Simulation summary

compound & case & functional & remark & log10 of the forward rate coefficient in s⁻¹ at 200 °C & log10 of the forward rate coefficient in s⁻¹ at 300 °C & log10 of the forward rate coefficient in s⁻¹ at 400 °C & log10 of the site-normalized backward rate constant in s⁻¹ at unit coverages, 300 °C \\
\hline
the reaction HCOOH* → CHOH* + O* on Rh(111) precovered with 1.9 (EtCp) per nm² & 1.57 nm² cell & harmonic transition-state theory on optB88-vdW//rev-vdW-DF2 & the same calculation in rev-vdW-DF2 missed its lab check on clean surfaces' barriers & 3.1 & 4.7 & 5.8 & 7.4 \\